First-principles data

compound, space group, functional, heat of formation [eV/atom]
AuCuSn2, No. 164, optB88-vdW, -0.03
Ru2Al3, P63/mmc, PBEsol, -0.15